trigonal TiSnS2Se2 (#156), P_Se defect (site 3 of 4), on 1 of 16 sublattice sites by r2SCAN (remark: doubtful: it includes the strain energy of another functional's geometry) -> substitution energy E_sub 1.66 eV
Sr2Co2O5 (Cm), Rh substituting for Co (site 1 of 2), 1 in 8 by vdW-DF2 (remark: doubtful: it includes the strain energy of another functional's geometry) -> substitution energy E_sub 0.94 eV
rhombohedral CdCN2 (#166), Zn_Cd defect, on 1 of 8 sublattice sites by HSE06 -> substitution energy E_sub -0.18 eV
ScZr5N6 (C2/m), C substituting for N (site 1 of 2), 1 in 18 by PBEsol -> substitution energy E_sub 1.84 eV
monoclinic LaTiNbO6 (#5), F_O defect (site 2 of 6), on 1 of 24 sublattice sites by AM05 (remark: doubtful: it includes the strain energy of another functional's geometry) -> substitution energy E_sub 0.28 eV
triclinic Hg7Se2Te5 (#1), Sb_Hg defect (site 5 of 7), on 1 of 14 sublattice sites by optB88-vdW (remark: doubtful: it includes the strain energy of another functional's geometry) -> substitution energy E_sub 0.84 eV
tetragonal Bi2O2Te (#139), Ge_Te defect, on 1 of 5 sublattice sites by SOGGA (remark: doubtful: it includes the strain energy of another functional's geometry) -> substitution energy E_sub 2.64 eV
tetragonal Ti2Ag (#139), Al_Ti defect, on 1 of 18 sublattice sites by PET-OMat-S (machine-learned potential) -> substitution energy E_sub -0.41 eV
T′-La2CuO4 (I4/mmm), Cd substituting for La, 1 in 10 by PBEsol -> substitution energy E_sub 8.28 eV
cubic Bi12SnO20 (#197), P_O defect (3-fold site), on 1 of 20 sublattice sites by HSE06 -> substitution energy E_sub 4.26 eV
orthorhombic Ti3Nb3Si4 (#38), Hf_Ti defect (6-fold site), on 1 of 9 sublattice sites by HSE06 (remark: doubtful: it includes the strain energy of another functional's geometry) -> substitution energy E_sub 0.14 eV
monoclinic Sn3Ge4Si5 (#8), In_Sn defect (next to 2 Ge, 1 Si and 1 Sn), on 1 of 6 sublattice sites by HSE06 (remark: doubtful: it includes the strain energy of another functional's geometry) -> substitution energy E_sub 0.30 eV
monoclinic ordered Zr0.5Ti0.5Te2 (#10), Li_Ti defect, on 1 of 4 sublattice sites by r2SCAN+rVV10 -> substitution energy E_sub 1.86 eV
Sr2CuO3 (Immm), C substituting for O (next to 1 Cu), 1 in 15 by SOGGA (remark: doubtful: it includes the strain energy of another functional's geometry) -> substitution energy E_sub 7.88 eV
YRhH6 (R-3m), Er substituting for Y, 1 in 4 by PBEsol -> substitution energy E_sub 0.49 eV
tetragonal MgMoIr2 (#123), W_Mo defect, on 1 of 8 sublattice sites by HSE06 -> substitution energy E_sub -0.10 eV
MgCdZnSe3 (P3m1), P substituting for Se (next to 1 Cd and 3 Mg), 1 in 12 by r2SCAN -> substitution energy E_sub 2.88 eV
monoclinic AgPb2ClBr4 (#12), Sn_Pb defect, on 1 of 6 sublattice sites by vdW-DF-cx (remark: doubtful: it includes the strain energy of another functional's geometry) -> substitution energy E_sub 0.46 eV
rhombohedral ScAl2CNO (#166), Ti_Sc defect (next to 6 C), on 1 of 6 sublattice sites by PET-OMat-S (machine-learned potential) -> substitution energy E_sub 0.31 eV
MgPbBr4 (P2/m), Sn substituting for Pb, 1 in 4 by r2SCAN+D3(BJ) -> substitution energy E_sub 0.71 eV
monoclinic In2Al5As7 (#8), Sn_Al defect (site 2 of 5), on 1 of 15 sublattice sites by PET-OMAD-S (machine-learned potential) -> substitution energy E_sub 0.87 eV
rhombohedral LiNbO2 (#160), Ta_Nb defect, on 1 of 13 sublattice sites by r2SCAN -> substitution energy E_sub 0.05 eV
monoclinic Ca3Mg4Ge4 (#12), Sb_Ge defect (6-fold site), on 1 of 12 sublattice sites by optB88-vdW (remark: doubtful: it includes the strain energy of another functional's geometry) -> substitution energy E_sub 0.03 eV
cubic Ti6PtSn (#200), Zn_Pt defect, on 1 of 4 sublattice sites by BEEF-vdW (remark: doubtful: it includes the strain energy of another functional's geometry) -> substitution energy E_sub 1.81 eV
AlB2-type TiB2 (#191), Br_B defect, on 1 of 16 sublattice sites by SevenNet-l3i5 (machine-learned potential) -> substitution energy E_sub 5.98 eV
hexagonal TiMo2TaS8 (#187), Re_Mo defect, on 1 of 6 sublattice sites by HSE06 (remark: doubtful: it includes the strain energy of another functional's geometry) -> substitution energy E_sub 1.38 eV
orthorhombic Ba2CuO3 (#71), Be_Cu defect, on 1 of 5 sublattice sites by PET-OMat-S (machine-learned potential) -> substitution energy E_sub -2.73 eV
trigonal ZrWC2 (#143), vanadium on the Zr site (6-fold site), on 1 of 9 sublattice sites by PET-OMat-S (machine-learned potential) -> substitution energy E_sub 0.84 eV
Ba2Pd4InSn3 (C222), Zn substituting for Pd (site 2 of 3), 1 in 12 by PET-MAD-S 1.6 (machine-learned potential) -> substitution energy E_sub 0.79 eV
monoclinic Au7Al5 (#12), Si_Al defect (12-fold site), on 1 of 15 sublattice sites by PET-OMat-S (machine-learned potential) -> substitution energy E_sub 0.95 eV
orthorhombic Sr2Ag4BiSb3 (#21), Si_Sb defect (4-fold site), on 1 of 9 sublattice sites by HSE06 (remark: doubtful: it includes the strain energy of another functional's geometry) -> substitution energy E_sub 1.07 eV
trigonal MgPb2Se3 (#164), Bi_Se defect (next to 6 Pb), on 1 of 12 sublattice sites by r2SCAN -> substitution energy E_sub 2.54 eV